Computed values

KGeON (space group Pca2₁, no. 29)
functional: r2SCAN
hole effective mass along the a axis: 2.9 m0
c-axis hole mass mh,c: 3.2 m0
b-axis hole effective mass: 8.4 m0

Ba₄SrNb₃O₁₂ (space group Im-3m, no. 229)
functional: r2SCAN
ΔEf: -3.10 eV/atom